Computed values

With r2SCAN+rVV10, we obtain for GeCl4 adsorbed on pristine Si0.5Ge0.5(100) with tilted dimers in a p(2×2) arrangement (A = 1.22 nm² per cell) (remark: one random arrangement of the alloy) a dipole moment change per cell upon adsorption (positive end outward = positive) of 0.14 e Å, a shift in the adsorption energy due to zero-point vibrations of 0.01 eV and an adsorption entropy ΔS_ads at 250 °C and 1 bar, harmonic approximation of -148 J/(mol K).
With LAK with a full core hole on r2SCAN geometries, we obtain for an O atom (of a hydroxyl; neighbours Ga at 1.96 Å (which has 4 O), Ga at 2.15 Å (6 O), Ga at 2.25 Å (5 O); H at 0.979 Å; 0.98 Å from the defect) at interstitial H (charge +1; as a hydroxyl; nearest metals Ga at 2.5 Å, Ga at 2.7 Å, Ga at 2.8 Å, Ga at 2.8 Å and Ga at 2.8 Å) in amorphous form of Ga2O3 (broadened by 1 eV, energy scale aligned to the experimental peak of ZnO) (remark: such values missed their lab check; a learned potential made the glass) an oxygen K-edge XAS onset (0.25 Mb cross-section threshold) of 534.60 eV, an intensity-weighted mean energy of the O K-edge absorption (528–548 eV) of 539.52 eV, an O K-edge XAS peak position (1st of 3 peaks) of 536.3 eV, an O K-edge absorption peak energy (2nd of 3 peaks) of 539.8 eV and an O K-edge absorption peak energy (3rd of 3 peaks) of 545.7 eV.
Calculations on the N–vacancy pair (NGe–VGe) in diamond-cubic Ge [Fd-3m] (-3 charge state, lattice parameters fixed at experimental values) with r²SCAN (remark: such values missed their lab check; one k-point can split like atoms by about 0.3 eV) yield a ΔEB(Ge 2p) relative to the perfect crystal (initial state, mean of 3 atoms 4.8 Å from the defect centre) of -0.47 eV and an initial-state Ge 2p core-level shift ΔEB with respect to the perfect crystal for the atom at 5.2 Å from the defect centre of -0.74 eV.
Calculations on TiAl3-type TaPd3 with RPBE yield a lattice parameter a of 3.954 Å and a unit-cell parameter c of 8.122 Å. When it is measured, a = 3.88, c = 7.978 Å (D022).
With PBE0-D3(BJ)//ωB97X-D3(BJ), we obtain for the gas-phase dissociative electron attachment e⁻ + SiCl2(OMe) → SiCl(OMe) + Cl⁻ (remark: not checked against measurements) a thermochemical threshold at 0 K of -0.67 eV.
Calculations on the reaction Rh(EtCp)(CO)2* + H* → Rh(CO)2* + EtCpH* on Rh(111) (EtCpH: 1-ethylcyclopentadiene) with harmonic transition-state theory on RPBE//rev-vdW-DF2 (remark: the path may rise further; only an estimate, as no saddle converged) yield a 200 °C forward rate constant per site at unit coverages, log10(k/s⁻¹) of -4.1, a 300 °C forward rate constant per site at unit coverages, log10(k/s⁻¹) of -1.1, a 400 °C forward rate constant per site at unit coverages, log10(k/s⁻¹) of 1.1 and a log10 of the reverse reaction rate per site in s⁻¹ at unit coverages and 300 °C of 4.5.
With r2SCAN+rVV10, we obtain for a short-circuited metal-ferroelectric-metal capacitor of P4mm PbTiO3(001) with SrO-terminated SrRuO3(001) as the metal (25 cation planes thick, ending in TiO2, cubic perovskite SrRuO3 strained to fit the film, abrupt single-domain model, planes counted from the interface that the polarization points away from) (remark: not checked against measurements) a mean cation Bader charge q_Bader in cation plane 25 of 2.28 e.
Calculations on the aqueous cleavage of the Ti-N bond of Ti(NH2)3-NHTi(NH2)3 (a cluster model of a nitrogen-rich nitride of Ti) by HCl (3 further explicit waters, etchant at 1 mol/L, its parts already together, direct path with no adduct) with r2SCAN-D4/SMD//B3LYP-D4 (remark: this method missed its lab check; includes the metal's uptake of water; the metal may hold too few waters; forms with a further bridge, which can be much lower, were left out) yield a G(reactant complex) − G(separated reactants) at 25 °C of -280.5 kJ/mol, a Gibbs free energy of the transition state (Ti–Cl formation, Ti–N cleavage) relative to the separated reactants at 25 °C of -228.2 kJ/mol and a G_rel of the product complex (25 °C, reference: infinitely separated reactants) of -271.3 kJ/mol.
With r2SCAN on PBEsol geometries, we obtain for Cl randomly substituted for Ru in RuAl [Pm-3m] (c = 11.8/100 per lattice site, or 24% relative to Ru sites only) (remark: the lattice partly rebuilt itself on relaxing) an approx. Ru share of PDOS(EF) of 91 %, an approx. Al share of PDOS(EF) of 5 % and an approx. Cl share of PDOS(EF) of 4 %.
Calculations on the recoil ejection of H from the surface of clean W(110) + 3.5 H/nm² (outermost surface H, 3-fold coordinated to W, one run after a 3.352 eV kick straight out along the normal, lateral cell area 0.85 nm², 0 K) with r2SCAN molecular dynamics yield a ΔPE at 2.18 fs of 0.54 eV, a ΔPE at 4.72 fs of 1.58 eV, a ΔPE at 8.14 fs of 2.55 eV, a ΔPE at 12.28 fs of 2.91 eV and a ΔPE at 20.51 fs of 3.12 eV.
Calculations on a Ga atom (with a share of the trapped electrons; neighbours O at 1.86, 1.89 and 1.96 Å; nearest metal In at 2.74 Å; 2.82 Å from the defect) at interstitial H (charge -1; as a hydroxyl; nearest metals Ga at 2.5 Å, Ga at 2.7 Å, In at 2.7 Å, Zn at 2.7 Å and Ga at 2.8 Å) in amorphous InGaZnO4 with LAK on r2SCAN geometries (remark: such values missed their lab check; a learned potential made the glass; it may ionize in a larger cell; metals trap two of the electrons, and in HSE06 such forms are almost never as stable as charge +1; includes a lasting rearrangement of the glass) yield a C_Q(⁷¹Ga) of -18.7 MHz and an EFG tensor asymmetry of 0.72.
With r2SCAN+rVV10, we obtain for the reaction [C4H9S]* + MoO2Cl2 → Cl* + [C4H9S]MoO2Cl at a full inhibitor layer of butanethiol (bound by BuSH + OH* → C4H9S* + H2O; 3.0 per nm²), less one molecule per cell, on hydroxylated monoclinic ZrO2 (-111) surface with a bridging OH density of 4.5 nm⁻² (A = 1.33 nm² per cell) (remark: not checked against measurements) an overall energy change of reaction from isolated reactants to isolated products of 0.08 eV.
Calculations on a vacant O site near the interface of orthorhombic-phase Hf0.5Zr0.5O2(100) on amorphous Al2O3 (0.0 Å into the amorphous Al2O3 from interface 1, total charge +1, reaction: H in the O vacancy → the vacancy + H on a nearby anion) with r2SCAN + harmonic transition-state theory (remark: one path at one site in one model; only H's modes are counted; no tunnelling; not checked against measurements) yield a kH/kD for the forward reaction at 125 °C of 1.9 and a kH/kD for the forward reaction at 400 °C of 1.6.
Calculations on a near-interface O vacancy with N incorporated in an amorphous Al2O3/bixbyite In2O3(001) stack (distance to interface 1: 0.0 Å, bixbyite In2O3 side) with r²SCAN (remark: one site in one model; not checked against measurements) yield a nitrogen binding energy (positive when bound, relative to the free atom) for a charge-conserving reaction at q = 0 of 4.35 eV, a binding energy with respect to free atomic nitrogen for a mid-gap Fermi level in bixbyite-type In2O3 (positive means favourable) of 3.06 eV and an E_bind(N) (isolated-atom reference, exothermic positive, EF = E_CBM of bixbyite In2O3) of 4.79 eV.
Calculations on gaseous SbCl2(OEt) (name: dichloro(ethoxo)antimony) with CCSD(T)//ωB97X-D3(BJ) (remark: not checked against measurements; the ion is at best metastable) yield an adiabatic ionization energy of 9.87 eV.
With binary-encounter-Bethe (BEB) theory on Hartree-Fock orbitals with an ωB97M-V threshold, we obtain for gaseous InMe(OAc) (name: (acetato)(methyl)indium) (remark: not checked against measurements) a Maxwellian EII rate coefficient at kT_e = 2 eV of 4.7e-16 m³/s, a Maxwellian EII rate coefficient at kT_e = 3 eV of 2.9e-15 m³/s, a Maxwellian EII rate coefficient at kT_e = 5 eV of 1.7e-14 m³/s and a Maxwellian EII rate coefficient at kT_e = 10 eV of 8.6e-14 m³/s.
With GGA-PBEsol, we obtain for polar orthorhombic (Pca21) Hf0.5Zr0.5O2 with Ga on 18.8% of the cation sites and compensating vacancies on 4.69% of the O sites (stress-free, one quasi-random Hf13Zr13Ga6O61 cell, uniform polarization reversal with oxygen crossing the cation planes, through Pbcm) (remark: the same calculation in r2SCAN+rVV10 missed its lab check; real films switch at far lower fields) an intrinsic coercive field for forward switching, from the steepest slope of the energy path of 15.5 MV/cm and a theoretical intrinsic coercivity from the steepest slope of the polarization-reversal path, backward of 17.7 MV/cm.
With RPBE ΔSCF on r2SCAN+rVV10 geometries, we obtain for a C atom (in C4H10AlO; bonded to H, O and 2 C) of reacted AlMe2(OiPr) (split into C4H10AlO (on Mo and O) and CH3 (on Mo)) on Mo(110) with half a monolayer of O adsorbed at three-fold hollows in a (2×1) pattern (at a coverage of 0.89/nm²) (remark: not checked against measurements; other products may be lower) a core-level C 1s binding-energy shift (relative to C bonded to H, O and 2 C in gaseous AlMe2(OiPr), after adding the adsorbate-free surface's work function) of -0.48 eV.
With r2SCAN-D4//ωB97X-D3(BJ), we obtain for the gas-phase DEA reaction SOI2 + e⁻ → SI2⁻ + O (remark: not checked against measurements) a thermochemical threshold at 0 K of 1.85 eV.
Calculations on a 2-atom Ru cluster on Si(100)-(2×1), with one H on each dimer atom (lowest form found, including any reaction with the surface) with r2SCAN+rVV10 (remark: an atom lies within the surface; it reacts with the surface, and a lower structure may well be missing) yield a minimum Ru–Ru distance within the cluster of 3.14 Å, a minimum distance to surface Si atoms of 2.23 Å, a Q_Bader of the cluster of -1.68 e, a cluster net spin magnetic moment from Hirshfeld analysis of 0.0 μ_B and an E_adh, frozen free-cluster reference (positive = bound) of 8.61 eV.
With rev-vdW-DF2//r2SCAN+rVV10, we obtain for the reaction Hf* + 4 F* + CH3OH(g) → Hf vacancy + HfF3(OCH3)(g) + HF(g) at a top Hf atom (originally bonded to already come out onto the surface, 6.3 Å from its site, and has 6 F) on F-terminated m-HfO2(-111) (18.3 F nm⁻²) (restructured surface, 1.31 nm² supercell) (remark: r2SCAN+rVV10 missed its lab check on which materials etch; the surface has many rebuilt forms, and lower ones may exist; the surface is metastable, as it has a lower form) an energy change of the overall reaction per etched atom of 2.58 eV.
With r2SCAN-D4/SMD//B3LYP-D4 with 12 explicit outer waters, we obtain for the ligand exchange reaction [MoF2(H2O)4]⁺ + F⁻ → [MoF3(H2O)3] + H2O in water (remark: the same calculation in ωB97M-V/SMD missed its lab check; the method's mean absolute error on like measurements is 1.9 log units) a log₁₀ K_bind (25 °C) of 3.9.
With rev-vdW-DF2 on r2SCAN+rVV10 geometries, we obtain for the reaction Al-O + H2O → Al-OH + H-O of one molecule with one Al-O bond in amorphous Al3O3N network (at one 1.77 Å bond picked for a low product, with the attacked Al bonded to 3 O and 1 N, and the leaving O to 3 Al at angles of 92° and 134° to the bond) (remark: the same calculation in r2SCAN+rVV10 missed its lab check on reaction energies; a learned potential made the glass; other bonds change too; the search is unsure in glasses with a metal; the molecule splits at another bond first) a net reaction energy E_rxn (reference: molecule in vacuum and empty glass matrix, negative values favorable) of -0.65 eV.
With r2SCAN+rVV10, we obtain for titanium-doped ZrO2 in the polar Pca2_1 phase, Ti on 6.25% of cation sites (film orientation (111), +3% biaxial strain, Zr30Ti2O64 simulation cell, one quasi-random structure) (remark: not checked against measurements; the polar phase is strongly distorted) a calculated band-gap energy (counting any defect levels) of 3.50 eV.
Calculations on calcium- and silicon-codoped wurtzite Al0.67Sc0.33N, with 8.33% and 8.33% of cation sites occupied, respectively (relaxed lattice parameters and positions (zero stress), one Al24Sc16Si4Ca4N48 SQS, no configurational averaging) with HSE (remark: this method missed its lab check) yield a calculated band-gap energy (counting any defect levels) of 3.49 eV.
Calculations on the etch step (*O)3Si(OH) + HCl(g) + H2O(g) → (*O)3SiCl + H2O(g) + H2O(g) (HCl replacing OH, with H2O as the proton's relay) on α-cristobalite SiO2(101) with 4.9 Q3 silanols per nm² (surface area of 1.63 nm² per cell) with r2SCAN+rVV10 (remark: the saddle covers only a later part of the step) yield a ZPE correction to the activation energy from the adsorbed state of -0.02 eV and a ZPE correction to ETS (referenced to separated reactants) of 0.24 eV.
With ωB97X-D3(BJ), we obtain for gaseous AlHPh⁻ (singlet, anion of: hydrido(phenyl)aluminium) an Al partial atomic charge (Hirshfeld) of -0.24 e, a Hirshfeld (stockholder) charge of the terminal H directly attached to the central Al of -0.26 e and a Hirshfeld charge on the phenyl ligand of -0.50 e.
With r2SCAN molecular dynamics, we obtain for one impact of a neutral 6.8 eV Xe atom on bare Pt(111) (incident at 45° from the normal, on a line that passes 1.71 Å from Pt at the top and 0.47 Å from Pt at the top, slab at 0 K, depths below the host's highest atom, negative above it) (remark: one trajectory, not a mean) a lattice kinetic energy of the slab at time 379.7 fs of 1.10 eV.
With r2SCAN+rVV10 on r2SCAN geometries, we obtain for an Sn atom inserted into amorphous Si3N4 (ground-state site in each structural model, averaged over models) (remark: not checked against measurements; a learned potential made the glass; the guest binds to a flaw of the glass in some cells; charge or spin leaves the guest in some cells; an electronic state is unsure; a charge between them is left out, as it didn't stay on the guest; inside a band) a transition level ε(4+/2+) measured from the VBM of -0.46 eV.
Calculations on pseudomorphic Co/c-TaN(100) with a clean substrate surface with RPBE (remark: the same calculation in r2SCAN+rVV10 missed its lab check on wetting; includes a change of the substrate itself; a soft, vacancy-free slab, unlike the real crystal; the slab's layers can slide, which moves energies by 0.2 eV) yield an incremental formation energy per atom of layer 3 vs. unstrained bulk metal of 0.05 eV.
With r²SCAN, we obtain for Sc2RuSi2 [C2/m] (crystal structure from r²SCAN, cell edges b, c, a in order of increasing length) a ρ×λ figure of merit (constant mean free path, from the isotropic average of the conductivity tensor) of 29.3 ×10⁻¹⁶ Ω m².
With a collision-limit estimate on ωB97M-V//PBE0-D3(BJ), we obtain for the gas-phase reaction Mg(dmamp)2 → Mg(dmamp) + dmamp (dmamp: 1-dimethylamino-2-methyl-2-propoxo) (remark: not checked against measurements) an upper bound on log10(k∞/s⁻¹) at 200 °C of -33.3, an upper bound on log10(k∞/s⁻¹) at 300 °C of -23.7 and an upper bound on log10(k∞/s⁻¹) at 400 °C of -16.9.